Computed values

[RPBE] interstitial F at the (211) twin boundary in θ-CuAl2, one solute atom per 0.74 nm² (remark: not checked against measurements): segregation energy from an interstitial site in bulk CuAl2 (negative if bound) (most stable site) = -0.38 eV